N dangling bond (two Si back-bonds) with Se at the N site, near the polar-face Si3N4/Al0.25Ga0.75N interface, 1.8 Å inside the a-Si3N4 layer, measured from interface 2 with the N-face (000-1) of Al0.25Ga0.75N
functional: DFT-HSE06
remark: one site in one model; not checked against measurements
passivation reaction energy (negative if exothermic) exchanging atoms with trigonal Se and N2 molecules (Fermi level at mid-gap of Al0.25Ga0.75N): -1.30 eV

ordered Hf0.5Zr0.5O2 (space group Pc, No. 7), substitutional tantalum impurity at the hafnium site (TaHf), spin state with total moment 0 μB for defect charge +1 and 1 μB for defect charge 0
functional: HISS + one-dimensional multiphonon theory with HSE06 coupling
remark: near or past the s-wave limit, so it only shows fast capture; such values missed their lab check badly, and real capture can be far faster
direct multiphonon electron capture cross-section at room temperature, charge state +1: 1.2e-13 cm²

theta-Al2O3, vacancy-hydrogen pair (V_Al–H_i), charge 0, spin 1, on the Al site with 4 O at a mean 1.77 Å, about C1 symmetry, nucleus: H with 1 O at 0.97 Å, part of the defect, 6.21 Å from the atom with the most spin
functional: PBEsol on HSE06 geometries
isotropic component of the ¹H hyperfine tensor: 0.01 MHz
electron–nuclear dipolar coupling A_dip of ¹H (A∥ = A_iso + 2A_dip): 1.45 MHz
integrated spin magnetization in the atom's Voronoi volume: 0.002 electrons

clean Mo(110), band of the bend of SiH bonded to four Mo (2 modes per cell) at the reacting site after the step SiH2* → SiH* + H* (earlier: SiH4 dissociates at its bond to H, then the fragment gives H to the face), computational cell 1.1 nm² in area
functional: r2SCAN+rVV10
remark: such values missed their lab check in r2SCAN+rVV10; the product may have lower forms
harmonic wave number of the lowest-energy mode in the band: 462 cm⁻¹
highest harmonic frequency in the band: 476 cm⁻¹

added helium atom in amorphous TiN, in one cell, at the most stable site, with nearby atoms Ti 2.08, N 2.34, N 2.36, Ti 2.40, Ti 2.53 Å away
functional: DFT-r2SCAN
remark: a learned potential made the glass
He net atomic charge (Bader partitioning): -0.08 e
approximate partial volume of He: 2.5 Å³
displacement of the most displaced host atom (Ti): 0.11 Å

unsupported (100) nanosheet comprising 6 cationic layers of orthorhombic Pca21-ZrO2, Ps ∥ c, clean 1×2 surface supercell, 1 Al_Zr and 1 F_O per 51 Å² cell, placed in cation layer 2
functional: PBEsol on r2SCAN+rVV10 geometries
remark: not checked against measurements
incorporation energy per incorporated Al, from α-Al2O3 plus HF, with m-ZrO2 and H2O as by-products: -0.668 eV per Al
vacuum-level step change ΔΔE_vac (doped minus undoped, dopant side minus opposite side): 0.29 eV

hydroxylated (0001) slab of wurtzite ZnO (bridging OH: 5.6 nm⁻²), C atom (in C4H10Al; bonded to 2 H, C and Al; C-C 1.54 Å, C-Al 1.97 Å) of reacted AlEt3 (split into C4H10Al (on O) and C2H5 (on Zn)), surface coverage 0.92 nm⁻²
functional: r2SCAN+rVV10
remark: the slab has an unscreened polarization field; other products may be lower
internuclear distance of the carbon-hydrogen bond: 1.10 Å
height z (z = 0 at the top heavy atom of the adsorbate-free surface): 3.3 Å

La2O3 (bulk) (space group P-3m1), etch reaction 1/2 La2O3(s) + 3 HCl(g) + NH3(g) → LaCl3(NH3)(g) + 1.5 H2O(g)
functional: ωB97M-V//r2SCAN+rVV10
remark: only r2SCAN+rVV10 has a lab check's verdict; the last uptake includes an O atom's return to its site
overall reaction energy per atom removed: -0.63 eV

GaP, nitrogen-silicon pair (NP–SiGa), energetically preferred configuration in each charge state
functional: DD-r2SCAN
remark: not checked against measurements
V_rel (q = -1, EF = VBM): -18.8 Å³
relaxation volume for q = -1, EF at the CBM: -15.9 Å³
lowest (most negative or least positive) strain derivative of the formation energy among defect orientations, (001) biaxial tension, charge state -1, Fermi level at the valence band maximum: 89 meV/%
max. slope of formation energy vs. (001) biaxial tensile strain across orientational variants of the defect, q = -1, EF = VBM: 187 meV/%
minimum ∂E_form/∂ε over orientations, uniaxial tension along [110] with lateral relaxation, charge state -1, Fermi level at Ev: -39 meV/%
max ∂E_form/∂ε for [110] uniaxial stress, tension positive, maximum taken over orientations, charge state q = -1, εF = VBM: 126 meV/%

H/InN(000-1), reaction H(g) + H* → H2(g) (abstraction by a radical) at a surface N atom, 75% H coverage of the top-layer atoms, lateral cell area 1.30 nm²
functional: transition-state theory on RPBE//r2SCAN+rVV10
remark: r2SCAN+rVV10 missed its lab check on barriers; a lower path may exist
lg(r/s⁻¹) per free surface site, gas → TS, 1 Torr, 400 °C: 4.2
lg(r/s⁻¹) per free surface site, gas → TS, 1 Torr, 550 °C: 4.5
lg(r/s⁻¹) per free surface site, gas → TS, 1 Torr, 700 °C: 4.6

abstraction reaction Sn(CH3)4 + H → Sn(CH2)(CH3)3 + H2 in the gas phase
functional: transition-state theory with Eckart tunneling on PW6B95-D3(BJ)//ωB97X-D3(BJ)
base-10 logarithm of the limiting high-pressure rate constant k∞ in cm³ molecule⁻¹ s⁻¹ at 100 °C: -14.1
base-10 logarithm of the limiting high-pressure rate constant k∞ in cm³ molecule⁻¹ s⁻¹ at 200 °C: -13.3
base-10 logarithm of the limiting high-pressure rate constant k∞ in cm³ molecule⁻¹ s⁻¹ at 300 °C: -12.7
base-10 logarithm of the limiting high-pressure rate constant k∞ in cm³ molecule⁻¹ s⁻¹ at 400 °C: -12.2

amorphous In-Ga-Zn oxide (In:Ga:Zn = 1:4:1), O atom (bonded to 1 In and 2 Ga; 3.75 Å from the defect) at an O vacancy holding one H (charge -1; as H on metal; the missing O was bonded to 1 In, 1 Ga and 1 Zn; nearest metals Ga at 1.5 Å, In at 1.8 Å, Zn at 2.3 Å, In at 3.4 Å and Ga at 3.6 Å)
functional: LAK on r2SCAN geometries
remark: such values missed their lab check; a learned potential made the glass; metals trap two of the electrons, and in HSE06 such forms are almost never as stable as charge +1
¹⁷O QCC (C_Q): 5.46 MHz